DFT results

1. PdPtF8 (Imm2): BLYP (remark: doubtful: the cell and its end members may not have kept one structure) mixing energy relative to PdF4 and PtF4 in the I41md structure -13.75 meV atom⁻¹